ScInMn2O6 in R3, Ge substituting for In, 1 in 4
functional: PBEsol
total spin moment per cell: 33 Bohr magnetons
largest local spin magnetic moment μ_spin: 3.848 Bohr magnetons

Al5NP4 in #82, neutral Vac_{Al} (next to 1 N), 30-atom cell
functional: rMS-RPBEl
total spin moment per cell: 0.998 Bohr magnetons
largest local spin magnetic moment μ_spin: 0.221 Bohr magnetons

MnPbTeO6 in #149, neutral F_{i}, 27-atom cell
functional: r2SCAN-L
remark: not the ground state
total spin moment per cell: 8 Bohr magnetons
largest local spin magnetic moment μ_spin: 2.621 Bohr magnetons

Na3SmBr6 in #148, I_{Br}, 16.7% I
functional: HSE06
total spin moment per cell: 5 Bohr magnetons
largest local spin magnetic moment μ_spin: 4.957 Bohr magnetons